First-principles data

crystal	space group	case	theory	result
BaCrO₈P₂	P-3, #147	-	r2SCAN+U	magnetic moment on the chromium atom 1.77 μ_B
GaGeSc	Cmmm, #65	-	r²SCAN	Ge 4s orbital occupancy per atom 1.4; occupied Ge 4s band centre relative to EF -8.44 eV; Ge 4p orbital occupancy per atom 2.8; occupied Ge 4p band centre relative to EF -3.13 eV
Al₄Pr₃Si₆	P-3m1, #164	-	r²SCAN	Si–Si nearest-neighbor distance 2.42 angstrom; nearest-neighbour Al–Si distance 2.50 angstrom; nearest-neighbour Pr–Si distance 3.07 angstrom
C₈H₁₂ClNO₂	Cc, #9	-	r2SCAN+rVV10	electron effective mass m* 5.90 m₀
Pd₂Pt₃Sb₂	C2/m, #12	-	HSE06	calculated band gap with SOC 0.00 eV
BaMgPdZn2	Imm2	-	r²SCAN	CIE L* 85; a* coordinate in CIELAB color space -2; CIELAB b* (+ yellow, − blue) 5; colour coordinate C* (CIELAB) 5
Mg₂Na₃O₆Ru	C2/m, #12	-	r²SCAN	Ru 4d orbital occupancy per atom 5.6; centre of gravity of the occupied Ru 4d states with respect to the top of the valence band -4.02 eV; O 2p orbital occupancy per atom 5.2; centre of gravity of the occupied O 2p states with respect to the top of the valence band -2.42 eV
NH4AgCl3	P-4m2	-	r²SCAN	imaginary dielectric function ε2 (interband only) at 0.5 eV 9.1; imaginary dielectric function ε2 (interband only) at 0.75 eV 8.1; imaginary dielectric function ε2 (interband only) at 1 eV 3.1; imaginary dielectric function ε2 (interband only) at 1.25 eV 1.2; imaginary dielectric function ε2 (interband only) at 1.5 eV 1.7; imaginary dielectric function ε2 (interband only) at 2 eV 1.0
PbSnTl₂	P4mm, #99	-	r2SCAN+rVV10	calculated VBM–CBM gap 0.00 eV
O₈STi₃	P1, #1	-	r2SCAN+U	mean Bader basin volume V_Bader of Ti 7.5 Å3; mean Bader basin volume V_Bader of S 11.1 Å3; mean Bader basin volume V_Bader of O 14.9 Å3
LaMg2Cu2Ge2	R-3m	-	r²SCAN	orbital-resolved DOS at EF for La 5d (eV⁻¹ per La atom) 0.76; orbital-resolved DOS at EF for La 4f (eV⁻¹ per La atom) 0.067; orbital-resolved DOS at EF for Cu 3d (eV⁻¹ per Cu atom) 0.058; orbital-resolved DOS at EF for Ge 4s (eV⁻¹ per Ge atom) 0.007; orbital-resolved DOS at EF for Ge 4p (eV⁻¹ per Ge atom) 0.14
SrCaMgBr6	P-31c	-	r2SCAN+rVV10	in-plane electron effective mass m*ab 0.33 m₀; electron effective mass along the c axis 0.37 m₀
Br₂ClCsPb	Cmcm, #63	-	r2SCAN+rVV10	mean Bader basin volume V_Bader of Cs 37.4 Å3; mean Bader basin volume V_Bader of Pb 25.1 Å3; mean Bader basin volume V_Bader of Br 41.1 Å3; mean Bader basin volume V_Bader of Cl 36.2 Å3
FO₃SeYb	P2₁/c, #14	-	r²SCAN	incompressibility 71 GPa
C₁₂H₁₂Br₂CdN₄O₆	Fdd2, #43	-	HSE06	calculated min. direct gap 2.87 eV; calculated band gap with SOC 2.83 eV
Ag₄Al₃Ga₂	P3m1, #156	-	r²SCAN	ρ × λ (worst axis) 13.1 ×10⁻¹⁶ Ω m²
C₉H₉N₃O₅	P-1, #2	-	HSE06	calculated VBM–CBM gap 3.24 eV
Ca₂MgP₃Rh₄	P-4m2, #115	-	r²SCAN	reflectance at a wavelength of 450 nm 49 %; reflectance at a wavelength of 550 nm 55 %; reflectance at a wavelength of 633 nm 55 %; reflectance at a wavelength of 650 nm 55 %
Fe₃Ta₂Zr	P4/mmm, #123	-	r²SCAN	calculated band gap with SOC 0.00 eV
Ga₄Ru₅Ti	P4/mmm, #123	-	r²SCAN	Js 0.042 T; spin polarization ratio at the Fermi level -7 %
CoFe₂Sn₃	Cmmm, #65	-	r²SCAN	absorption cross section per particle volume (C_abs/V) for a small sphere immersed in water, 400 to 700 nm 20 μm²/μm³; absorption cross section per particle volume (C_abs/V) for a small sphere immersed in water, 700 to 1350 nm 5.2 μm²/μm³
Mo₃O₁₄P₂Sr	P2₁/m, #11	-	r2SCAN+U	asymptotic Curie temperature -225 K
Cs₃F₉Fe₂	P6₃/mmc, #194	-	r2SCAN+U	asymptotic Curie temperature 9.0 K
Fe₅Si₂V	R-3m, #166	-	r²SCAN	mean Bader basin volume V_Bader of V 8.7 Å3; mean Bader basin volume V_Bader of Fe 10.9 Å3; mean Bader basin volume V_Bader of Si 11.9 Å3
Ag₄GaIn	C2/m, #12	-	r²SCAN	Drude plasma frequency 7.53 eV; RMS Fermi velocity 11.7 ×10⁵ m/s; bulk resistivity × electron mean free path 10.5 ×10⁻¹⁶ Ω m²; minimum plasma energy ħω_p 7.02 eV; largest principal value of ωp 8.15 eV; figure of merit ρλ along the optimal transport axis 9.06 ×10⁻¹⁶ Ω m²
anorthite (Al₂CaO₈Si₂)	P-1, #2	-	r²SCAN	effective electron mass at 17° to the ab-plane normal 0.47 m₀; electron m* at 28° relative to the a axis 0.48 m₀; effective mass of electrons (22° from the normal to the a–c plane) 0.49 m₀
CoGa₈Gd₂	P4/mmm, #123	-	r²SCAN	elastic modulus c11 168 GPa; elastic modulus c12 41.3 GPa; elastic modulus c13 45.0 GPa; elastic modulus c33 162 GPa; elastic modulus c44 51.2 GPa; elastic modulus c66 52.9 GPa
H₃KRb₂	Immm, #71	-	r2SCAN+rVV10	electron effective mass me* along the a direction 0.45 m₀; electron effective mass along b 0.51 m₀; electron effective mass along the c axis 0.58 m₀
HfMn6Ga2Sn4	P6/mmm	119Sn Mössbauer spectrum	r²SCAN	mean IS (vs. CaSnO₃ or SnO₂) 1.96 mm/s
Ga₂PtRh₃	Pmc2₁, #26	-	r²SCAN	electronic density of states N(EF) with SO coupling 0.64 per eV per atom
(NH4)2C8O4F4	C2/m	-	r2SCAN+rVV10	C 2p orbital occupancy per atom 2.3; centre of gravity of the occupied C 2p states with respect to the top of the valence band -5.65 eV; H 1s orbital occupancy per atom 0.5; centre of gravity of the occupied H 1s states with respect to the top of the valence band -7.41 eV; O 2p orbital occupancy per atom 4.7; centre of gravity of the occupied O 2p states with respect to the top of the valence band -2.67 eV
AgCu₃	Cmmm, #65	-	r²SCAN	Cu–Cu nearest-neighbor distance 2.48 angstrom; nearest-neighbour Cu–Ag distance 2.61 angstrom